Simulation summary

Rb2WS4 [Pnma] by r²SCAN+rVV10 (remark: without LO-TO splitting) -> top zone-centre optical mode 497 cm^-1
hexagonal PdSmZn [P-62m] by DFT-r2SCAN -> plasma energy ħω_p along a 3.3 eV, ħω_p,c 4.6 eV